According to r2SCAN, Be7ZnO8 (P-4m2, no. 115) has a ΔEf of -2.76 eV per atom.